Simulation summary

compound	space group	functional	mean Bader basin volume (Sc) [Å³]	mean Bader basin volume (Co) [Å³]	mean Bader basin volume (C) [Å³]
Sc$_2$Co$_{17}$C$_2$	C2/m, no. 12	r2SCAN	10.6	11.8	9.9